First-principles data

- tetragonal InCo2Th2 (space group P4/mbm), (201) surface: BEEF-vdW, on RPBE's structures adsorption energy of N by BEEF-vdW -1.20 eV